Calculated properties

* O vacancy with added 2 H near the interface of amorphous SiO2 on amorphous InGaZnO4 (model 2), in the amorphous InGaZnO4, 2.3 Å away from interface 1: HISS (remark: one site in one model; includes a wider rearrangement of the stack; not checked against measurements) E_b relative to 2 free H atoms (positive if bound), at fixed charge q = 0 5.06 eV
* V_O + 2 H near the a-HfO2/a-In2O3 interface, in the amorphous In2O3, 6.5 Å away from interface 1: HSE06 (remark: one site in one model; a lower structure may be missing; includes a wider rearrangement of the stack; not checked against measurements) E_b relative to 2 free H atoms (positive if bound), at fixed charge q = +2 5.58 eV
* an O vacancy with added 2 H near the interface of amorphous Al2O3 on amorphous InGaZnO4, 5.1 Å into the amorphous Al2O3 from interface 2: HSE06 (remark: one site in one model; includes a wider rearrangement of the stack; a lower structure may be missing; the passivant doesn't stay bonded at the defect; an unsure charge correction; not checked against measurements) total detachment energy of 2 H to free atoms, Fermi level at the valence band edge of amorphous InGaZnO4 10.50 eV, binding energy of 2 H relative to free atoms (positive = bound), with the Fermi level at midgap of amorphous InGaZnO4 7.88 eV, total energy gain from adding 2 free H atoms, with the Fermi level at the bottom of the conduction band of amorphous InGaZnO4 5.25 eV